First-principles data

formula  symmetry  system  method  remark  result
CuAu-I ordered InGaAs₂  P4̄m2  gallium vacancy next to interstitial hydrogen, In and Ga in alternate (001) planes (the real alloy is mostly random), charge -2, Cs symmetry, atom: the defect's H, with 1 As as neighbours  r²SCAN  -  ωE (stiffest axis, all other atoms clamped) 2160 cm⁻¹; middle principal Einstein frequency of the atom with the rest of the lattice held fixed 561 cm⁻¹; single-atom vibrational frequency in the softest direction with all other atoms frozen 494 cm⁻¹
nickel monoaluminide  Pm3̄m  scandium diffusion via vacancies, replacing nickel, with a nickel-site vacancy as its partner  r²SCAN  not checked against measurements; an upper bound; activation energies built on it missed their lab check  migration energy for three-dimensional diffusion 2.86 eV; highest transition-state energy among the impurity hops, referenced to the ground-state impurity–vacancy complex 1.05 eV
Co at the Σ5 (001) twist grain boundary in fcc Ir  -  one solute atom per 0.74 nm²  r²SCAN  only its sign was checked against measurements  free-surface minus interface segregation energy per solute atom (Rice-Wang, negative = embrittling), with the most stable site on either fracture surface -0.10 eV; change in work of separation per unit area (solute at its most stable site on either fracture surface) -0.02 J m-2
sinoite (disilicon dinitride oxide)  -  vanadium-for-silicon substitution, charge 0, spin 1/2, about C1 symmetry, nucleus: Si with 1 O at 1.62 Å and 3 N at 1.71 to 1.73 Å, 3.07 Å from the atom with the most spin  r2SCAN on HSE06 geometries  the isotropic part lacks core polarization  Fermi-contact hyperfine coupling a for silicon-29 -11.2 MHz; anisotropic part b of the silicon-29 hyperfine interaction (where A∥ = a + 2b) -0.66 MHz
hydroxylated α-Al2O3(0001), with 15.3 bridging OH per nm²  -  Ni atom (in C5H5Ni; bonded to 5 C, and to 3 O of the surface) of the adsorbed product of the step O-H* + NiCp2 → O-Ni(C5H5)* + CpH, coverage 0.73 per nm²  r2SCAN ΔSCF on r2SCAN+rVV10 geometries  not checked against measurements; the product may have lower forms; about the mean of a spin-split line; functionals disagree widely; less sure for a transition metal in a compound  ΔBE(Ni 2p3/2) vs. gas-phase Ni(CO)₄ (reference Ni bonded to 4 C) -3.75 eV; Ni 2p3/2 XPS shift due to initial-state effects, relative to Ni with 4 bonded C neighbors in Ni(CO)₄ vapor -3.12 eV; core-hole screening part of the Ni 2p3/2 CLS relative to Ni coordinated to 4 C in an isolated Ni(CO)₄ molecule -0.63 eV
reaction ZrCpCl3(g) + Si2H6(g) → ZrSi2(s) + CpH(g) + H2(g) + 3 HCl(g)  -  -  rev-vdW-DF2  this method missed its lab check, putting depositions too far uphill  electronic energy change of the reaction, ΔE 3.05 eV; reaction Gibbs energy at 200 °C with all gaseous species at partial pressures of 1 bar 1.38 eV; reaction Gibbs energy at 300 °C with all gaseous species at partial pressures of 1 bar 1.05 eV; reaction Gibbs energy at 400 °C with all gaseous species at partial pressures of 1 bar 0.72 eV
shorted metal-ferroelectric-metal structure of Pca2_1 Hf₀.₅Zr₀.₅O₂(001) with Ta(110) as top and bottom electrodes  -  8 cation planes thick, ordered alloy, bcc Ta strained to fit the film, abrupt single-domain model, polarization counted from cubic fluorite, polarized from bottom to top, with one O moved from the film's outermost layer into the electrode at the top interface, one per 79 Å², neutral cell, planes counted from the interface that the polarization points away from  r2SCAN+rVV10  not checked against measurements  layer-resolved out-of-plane cation–anion polar shift (cation layer 2) 0.29 angstrom; layer-resolved out-of-plane cation–anion polar shift (cation layer 3) 0.30 angstrom; layer-resolved out-of-plane cation–anion polar shift (cation layer 4) 0.31 angstrom; layer-resolved out-of-plane cation–anion polar shift (cation layer 5) 0.31 angstrom; layer-resolved out-of-plane cation–anion polar shift (cation layer 6) 0.32 angstrom; layer-resolved out-of-plane cation–anion polar shift (cation layer 7) 0.32 angstrom
bare NiSi(010), in the setting Pnma, whose b is the shortest axis  -  S atom (bonded to H and C, and to Ni of the surface) of intact adsorbed BuSH, coverage 0.89 per nm²  r2SCAN+rVV10  the thin slab distorts; the surface is metastable, as it has a lower form; at best metastable, as a reacted form is lower  internuclear distance of the sulfur-hydrogen bond 1.35 angstrom; internuclear distance of the sulfur-carbon bond 1.83 angstrom; S–Ni(surf) bond length 2.25 angstrom; height h above the top non-H atom of the adsorbate-free slab 2.5 angstrom
gas-phase abstraction Pt(CH3)3Cp + NH2 → Pt(CH2)(CH3)2Cp + NH3  -  -  transition-state theory with Eckart tunneling on r2SCAN-D4//ωB97X-D3(BJ)  not checked against measurements  log10 rate constant (cm3 molecule-1 s-1, 100 °C, high-P limit) -13.8; log10 rate constant (cm3 molecule-1 s-1, 200 °C, high-P limit) -13.7; log10 rate constant (cm3 molecule-1 s-1, 300 °C, high-P limit) -13.6; log10 rate constant (cm3 molecule-1 s-1, 400 °C, high-P limit) -13.5
(101) face of α-cristobalite SiO₂ carrying 4.9 NH₂ per nm²  -  etch step (*O)3Si(NH2) + HCl(g) → (*O)3SiCl + NH3(g) (HCl replacing NH2), A_cell = 1.63 nm²  transition-state theory on RPBE//r2SCAN+rVV10  r2SCAN+rVV10 missed its lab check on barriers; a higher saddle may lie on the way; a lower path may exist; the saddle covers only a later part of the step; the surface is metastable, as it has a lower form  log10 of the reaction rate per free site in s⁻¹ from the gas phase at 1 Torr and 25 °C -16.4; log10 of the reaction rate per free site in s⁻¹ from the gas phase at 1 Torr and 250 °C -8.2; log10 of the reaction rate per free site in s⁻¹ from the gas phase at 1 Torr and 600 °C -3.8
wurtzite aluminum nitride  -  chromium-for-aluminum substitution, charge q = 0, 2S = 3, n_def = 1×10²⁰ cm⁻³, direction-averaged  r2SCAN + T-matrix and Boltzmann transport  this method missed its lab check; leaves out scattering by the defect's spin or reorientation  phononic thermal conductivity kph at 200 K 203 W m-1 K-1; phononic thermal conductivity kph at 400 K 114 W m-1 K-1; phononic thermal conductivity kph at 600 K 80.8 W m-1 K-1
clean monoclinic HfO₂(1̄11) surface  -  Si atom (bonded to O and 3 C) of intact adsorbed SiMe3(OMe), adsorption density 0.76 nm⁻²  r2SCAN on r2SCAN+rVV10 geometries  -  ground-state partial charge on Si from Bader analysis 2.88 e; Bader charge on core-ionised Si, counting the hole's positive charge 2.18 e; screening electrons gained by the adsorbate with the core hole (Bader count, which overstates charge transfer) 0.10